formula, symmetry, case, theory, 589 nm refractive index with excitonic contributions included, measured
MgS (magnesium sulfide), No. 129, -, HSE06+BSE, 2.355, "MgS (B1, Fm-3m): refractive index = 2.271 (at 589 nm)"
B2S3 (boron sulfide), No. 36, -, HSE06+BSE, 2.784, -
K5RbTe2F2, I4/mmm, -, HSE06+BSE, 2.283, -
BiSO3F, No. 11, -, G0W0+BSE, 1.937, -
GeSiO4, No. 65, -0.8% (010) biaxial strain, HSE06+BSE, 1.921, -
cubic boron phosphide, -, "+2% strain along [110], no Poisson relaxation", HSE06+BSE, 3.223, "unstrained BP (zincblende, F-43m): refractive index = 3.1 (visible range)"
rhombohedral perovskite lanthanum gallate, -, "ε_[0001] = -1%, uniaxial", HSE06+BSE, 2.181, -
InAl2N3, No. 164, "ε_[11-20] = +1.6%, uniaxial", HSE06+BSE, 2.521, -
ScSbO4, Cmmm, -, HSE06+BSE, 2.061, -
MgTe (magnesium telluride), No. 216, -, HSE06+BSE, 2.744, -
MgSe (magnesium selenide), No. 129, -, HSE06+BSE, 2.606, "MgSe (rock salt, Fm-3m): refractive index = 2.44 (at 589 nm)"
CaHfGeO5, No. 15, +1% (001) biaxial strain, HSE06+BSE, 1.975, -
AlBN2, No. 160, under +2.25% shear between [1-100] and [0001], G0W0+BSE, 2.233, -
beta-gallium(III) oxide, No. 12, +2% (001) biaxial strain, HSE06+BSE, 1.999, "unstrained Ga2O3 (C2/m): refractive index = 1.84 (single crystal, at 980 nm, lower of two values)"
Li2CaOSe, No. 123, -, HSE06+BSE, 2.374, -
MgHgO2, No. 166, under an applied pressure of 8 GPa, G0W0+BSE, 2.578, -
AlSiCN, No. 156, "ε_[11-20] = -0.8%, uniaxial", HSE06+BSE, 2.499, -
PbHfO3 (lead hafnate), No. 160, -2.25% (0001) biaxial strain, HSE06+BSE, 2.577, -
MgGeN2 (magnesium germanium nitride), No. 166, -, HSE06+BSE, 2.498, -
TlCdFBr2, No. 11, "+1% biaxial strain in (001), no Poisson relaxation", HSE06+BSE, 2.240, -
Mg2GeO4 (magnesium orthogermanate), No. 227, "ε_[001] = +3%, uniaxial", G0W0+BSE, 1.766, "unstrained Mg2GeO4 (spinel, Fd-3m): refractive index = 1.768 (at 589 nm)"
SrGa2O4 (strontium gallate), No. 62, at the lattice parameters of SrAl2O4, HSE06+BSE, 1.976, -
NaZnTeH, No. 166, -, HSE06+BSE, 2.830, -
CdB2O4 (cadmium metaborate), No. 66, "ε_[100] = +1.6%, uniaxial", HSE06+BSE, 1.880, -